Calculated properties

| Crystal | Case | Method | Remark | Result |
|---|---|---|---|---|
| ZnO in the rock-salt structure with Be occupying 4 of the 16 Zn sites in the cell | one quasi-random cell, stress-free, space group P1, pseudocubic axes a ≤ b ≤ c | r²SCAN+rVV10 | not checked against measurements; the rock-salt cell is probably only metastable; the rock-salt cell is far from its ideal form; functionals give different forms of the rock-salt cell | lattice constant a 4.093 Å; lattice constant b 4.222 Å; lattice constant c 4.503 Å; volume per formula unit 19.44 Å³; largest deviation of a cell angle from 90° 1.2 degrees |
| layered hexagonal (held flat) GaN with Mg on 16.7% of the cation sites and Si on 16.7% of the cation sites | clamped to the wurtzite phase's (0001) plane at 0% biaxial strain, one quasi-random Ga32Mg8Si8N48 cell | DFT-PBEsol | not checked against measurements | lattice constant a 3.172 Å; lattice constant c 4.909 Å |
| wurtzite ZnO with 8.33% Cd on the cation sublattice | (0001) film at +1% biaxial strain, one quasi-random Zn44Cd4O48 cell | DFT-r2SCAN | not checked against measurements | lattice constant a 3.300 Å; lattice constant c 5.191 Å |
| layered hexagonal (held flat) GaN with Sr on 4.17% of the cation sites and Ge on 4.17% of the cation sites | stress-free, one quasi-random Ga44Sr2Ge2N48 cell | DFT-PBEsol | not checked against measurements | lattice constant a 3.349 Å; lattice constant c 4.716 Å |
| layered hexagonal (held flat) AlN with B on 16.7% of the cation sites and Lu on 16.7% of the cation sites | stress-free, one quasi-random Al32B8Lu8N48 cell | DFT-r2SCAN | not checked against measurements | lattice constant a 3.266 Å; lattice constant c 4.675 Å |
| B3-type GaN with cation-site occupancies of 8.33% Ca and 8.33% Sn | stress-free, one quasi-random Ga40Ca4Sn4N48 cell | DFT-PBEsol | not checked against measurements | lattice constant a 4.592 Å |